Simulation summary

| compound | space group | case | theory | result |
|---|---|---|---|---|
| hexagonal intermetallic AuAl | P63/mmc | - | DFT-LDA | density of states within about 0.2 eV of the Fermi level 0.317 states/eV per atom; mean Fermi velocity 11.34 10⁵ m/s |
| orthorhombic yttrium germanide YGe3 | Cmcm | under biaxial strain of +2.4% in the (010) plane, other dimensions fixed | GGA-PBEsol | density of states within about 0.2 eV of the Fermi level 0.338 states/eV per atom; energy relative to the unstrained cell 13.71 meV/atom; mean in-plane stress, positive in tension 4.289 GPa |
| monoclinic hafnium ruthenium titanium nitride HfRuTi2N2 | Pm | - | optB88-vdW | density of states within about 0.2 eV of the Fermi level 0.541 states/eV per atom |
| orthorhombic intermetallic MoAl2Cu | Pmmm | in the MoPt2Cu lattice | mBEEF | density of states within about 0.2 eV of the Fermi level 0.589 states/eV per atom; mean Fermi velocity 4.620 10⁵ m/s |
| tetragonal Y2CuZnAs2O2 | P-4m2 | +0.8% (110) biaxial strain | HSE | density of states within about 0.2 eV of the Fermi level 0.149 states/eV per atom; energy relative to the unstrained cell 1.083 meV/atom; mean in-plane stress, positive in tension 1.206 GPa |
| cubic intermetallic LiYCu4 | F-43m | - | GGA-PBEsol | density of states within about 0.2 eV of the Fermi level 0.626 states/eV per atom; shear modulus (Hill average) 32.17 GPa; Young's modulus (Hill average) 87.02 GPa; elastic constant C11 139.7 GPa; elastic constant C12 77.89 GPa; elastic constant C44 33.02 GPa |
| hexagonal lanthanum carbide LaC8 | P6/mmm | - | N12-SX | density of states within about 0.2 eV of the Fermi level 0.135 states/eV per atom |
| tetragonal ordered Zr2Ge0.5Si0.5 | I422 | under biaxial strain of -4.5% in the (100) plane, other dimensions fixed | GGA-PBEsol | density of states within about 0.2 eV of the Fermi level 0.464 states/eV per atom; energy relative to the unstrained cell 86.42 meV/atom; mean in-plane stress, positive in tension -17.78 GPa |
| orthorhombic cobalt nickel boride CoNiB2 | Amm2 | - | optB88-vdW | density of states within about 0.2 eV of the Fermi level 0.527 states/eV per atom; mean Fermi velocity 3.228 10⁵ m/s |
| tetragonal titanium vanadium germanide TiVGe | I4/mmm | - | r²SCAN+SOC | density of states within about 0.2 eV of the Fermi level 0.521 states/eV per atom |
| trigonal hafnium tungsten aluminum nitride HfW2AlN4 | P3m1 | in the NbW2AlN4 lattice | GGA-PBEsol | density of states within about 0.2 eV of the Fermi level 0.526 states/eV per atom |
| orthorhombic intermetallic InCu2Bi | Pmmn | - | GGA-PBEsol | density of states within about 0.2 eV of the Fermi level 0.352 states/eV per atom |
| rhombohedral ZnGeAs2 | R3m | - | PBEsol+D3(BJ) | density of states within about 0.2 eV of the Fermi level 0.149 states/eV per atom |
| tetragonal intermetallic V2Ru3In | P4/mmm | - | r²SCAN | density of states within about 0.2 eV of the Fermi level 1.003 states/eV per atom; Drude plasma energy (mean over directions) 3.492 eV; Drude plasma energy (in the basal plane) 4.086 eV; Drude plasma energy (along c) 1.789 eV; resistivity times mean free path, ρλ (mean over directions) 11.34 10⁻¹⁶ Ω m²; resistivity times mean free path, ρλ (in the basal plane) 8.553 10⁻¹⁶ Ω m² |
| rhombohedral Pb3Hg2Se2Te3 | R3m | - | BLYP | density of states within about 0.2 eV of the Fermi level 0.220 states/eV per atom |
| Pt2CuZn5 | I4/mmm | - | r²SCAN | density of states within about 0.2 eV of the Fermi level 0.298 states/eV per atom |